First-principles data

HSE03 predicts that monoclinic HgMgCd2S2Se2 (Pm) (remark: doubtful: it includes the strain energy of another functional's geometry) has an enthalpy of mixing ΔH_mix from the P3m1 end members CdMgSSe and CdHgSSe of 0.691 meV atom⁻¹.